Calculated properties

InGaZnO4 (amorphous, low density, 4.75 g/cm³), Ga atom (bonded to 4 O; 3.97 Å from the defect) at an O vacancy holding two H (charge 0; as two H on metals; the missing O was bonded to 2 In and 1 Ga; nearest metals Ga at 1.7 Å, In at 2.0 Å, In at 2.4 Å, Ga at 3.3 Å and Zn at 3.8 Å) / HSE06 on r²SCAN geometries (remark: such values missed their lab check; a learned potential made the glass) / quadrupole interaction constant C_Q of the ⁷¹Ga nucleus 18.9 MHz